First-principles data

compound	system	method	remark	result
bare TiN(100) slab	reaction MoCp2H2 → MoH2(C5H5)* + C5H5* (MoCp2H2 = bis(cyclopentadienyl)dihydridomolybdenum) at a full inhibitor layer of bis(dimethylamino)dimethylsilane (bound by SiMe2(NMe2)2 → SiC4H12N* + C2H6N*; 1.1 per nm²), 1.78 nm² surface unit cell, gas-phase pressure of 10 Pa	transition-state theory on rev-vdW-DF2//r2SCAN+rVV10	not checked against measurements; its electronic state is in doubt; with estimated vibrations	Arrhenius activation energy of the reaction from the adsorbed state (250 °C) 2.48 eV; log10 of the rate constant of the reaction from the adsorbed state in s⁻¹ (250 °C) -11.6
clean W(110) surface	reaction HfCp(NMe2)3 → C11H22HfN3* + H* (by C-H scission; HfCp(NMe2)3 = (cyclopentadienyl)tris(dimethylamido)hafnium) at a full inhibitor layer of benzaldehyde (bound by benzaldehyde → C7H5O* + ½ H2; 2.0 per nm²), 1.48 nm² surface unit cell, gas-phase pressure of 10 Pa	transition-state theory on rev-vdW-DF2//r2SCAN+rVV10	not checked against measurements; an unconfirmed saddle; with estimated vibrations	Arrhenius activation energy of the reaction from the adsorbed state (250 °C) 0.79 eV; log10 of the rate constant of the reaction from the adsorbed state in s⁻¹ (250 °C) 0.6; log10 of the reaction probability per collision (250 °C) -11.9
amorphous TiO2 with 4.1 OH per nm²	reaction O-H* + Ru(EtCp)2 → O-Ru(EtCp)* + EtCpH (Ru(EtCp)2 = bis(ethylcyclopentadienyl)ruthenium) at a full inhibitor layer of (dimethylamino)trimethylsilane (bound by SiMe3(NMe2) + H* → SiC3H9* + C2H7N; 3.4 per nm²), less one molecule per cell,, 1.46 nm² cell, gas at 10 Pa	transition-state theory on optB88-vdW//r2SCAN+rVV10	not checked against measurements; one patch of a glass that a learned potential made; with estimated vibrations	Arrhenius activation energy of the reaction from the adsorbed state (250 °C) 1.93 eV; log10 of the rate constant of the reaction from the adsorbed state in s⁻¹ (250 °C) -5.9; log10 of the reverse rate constant in s⁻¹ (250 °C) 3.5; Arrhenius activation energy of desorption of the gaseous product (250 °C) 1.37 eV; log10 of the rate constant of desorption of the gaseous product in s⁻¹ (250 °C) 5.1; log10 of the reaction probability per collision (250 °C) -13.5
clean Ru(0001) surface	reaction HfCp(OMe)3 → C8H13HfO3* + H* (by C-H scission; HfCp(OMe)3 = (cyclopentadienyl)trimethoxohafnium) at a full inhibitor layer of bis(dimethylamino)dimethylsilane (bound by SiMe2(NMe2)2 → SiC6H17N2* + ½ H2; 1.9 per nm²), 1.57 nm² surface unit cell, gas-phase pressure of 10 Pa	transition-state theory on r2SCAN+rVV10	not checked against measurements; an unconfirmed saddle; with estimated vibrations	Arrhenius activation energy of the reaction from the adsorbed state (250 °C) 0.84 eV; log10 of the prefactor of the reaction from the adsorbed state in s⁻¹ (250 °C) 8.4; log10 of the rate constant of the reaction from the adsorbed state in s⁻¹ (250 °C) 0.3; log10 of the reverse rate constant in s⁻¹ (250 °C) 7.9; log10 of the reaction probability per collision (250 °C) -11.6
clean Cu(111) surface	reaction Co(CO)3(NO) → Co(CO)2(NO)* + CO*, 0.88 nm² surface unit cell, gas-phase pressure of 10 Pa	transition-state theory on optB88-vdW//r2SCAN+rVV10	r2SCAN+rVV10 missed its lab check on sticking probabilities	Arrhenius activation energy of the reaction from the adsorbed state (250 °C) 0.12 eV; log10 of the rate constant of the reaction from the adsorbed state in s⁻¹ (250 °C) 12.8; log10 of the reverse rate constant in s⁻¹ (250 °C) 5.6; log10 of the forward rate per site in s⁻¹, ignoring the reverse reaction (250 °C) 3.5
amorphous SiO2 with 4.1 OH per nm²	reaction O-H* + ZnEt2 → O-ZnEt* + C2H6 (ZnEt2 = diethylzinc) at a full inhibitor layer of (dimethylamino)trimethylsilane (bound by SiMe3(NMe2) + H* → SiC3H9* + C2H7N; 2.8 per nm²), 1.45 nm² cell, gas at 10 Pa	transition-state theory on optB88-vdW//r2SCAN+rVV10	not checked against measurements; one patch of a glass that a learned potential made; the slab has a lower form; with estimated vibrations	Arrhenius activation energy of the reaction from the adsorbed state (250 °C) 1.07 eV; log10 of the rate constant of the reaction from the adsorbed state in s⁻¹ (250 °C) 0.9; log10 of the reverse rate constant in s⁻¹ (250 °C) -5.7; log10 of the rate constant of desorption of the gaseous product in s⁻¹ (250 °C) 12.1; log10 of the reaction probability per collision (250 °C) -10.4
OH-terminated amorphous Ta2O5 (4.7 OH nm⁻²)	reaction O-H* + Hf(NO3)4 → O-Hf(NO3)3* + HNO3, 1.27 nm² surface unit cell, gas-phase pressure of 10 Pa	transition-state theory on r2SCAN+rVV10	this method missed its lab check on sticking probabilities; one patch of a glass that a learned potential made; the saddle may be that of another motion; the slab has a lower form	Arrhenius activation energy of the reaction from the adsorbed state (250 °C) 1.38 eV; log10 of the prefactor of the reaction from the adsorbed state in s⁻¹ (250 °C) 13.9; log10 of the rate constant of the reaction from the adsorbed state in s⁻¹ (250 °C) 0.7; log10 of the reverse rate constant in s⁻¹ (250 °C) 11.8; log10 of the reaction probability per collision (250 °C) 0.0
amorphous Si3N4 film surface with NH2 and NH site densities of 4.3 and 4.3 nm⁻², respectively	reaction N-H* + Ru(EtCp)2 → N-Ru(EtCp)* + EtCpH (Ru(EtCp)2 = bis(ethylcyclopentadienyl)ruthenium) at a full inhibitor layer of CF3COOH (bound by CF3COOH + NH2* → C2O2F3* + NH3; 3.4 per nm²), 1.16 nm² surface unit cell, gas-phase pressure of 10 Pa	transition-state theory on HSE06-D3(BJ)//r2SCAN+rVV10	not checked against measurements; its edge-sharing tetrahedra may be unusually reactive; one patch of a glass that a learned potential made; the slab has a lower form; with estimated vibrations	Arrhenius activation energy of the reaction from the adsorbed state (250 °C) 4.30 eV; log10 of the rate constant of the reaction from the adsorbed state in s⁻¹ (250 °C) -28.5; log10 of the reverse rate constant in s⁻¹ (250 °C) 2.7; log10 of the reaction probability per collision (250 °C) -42.2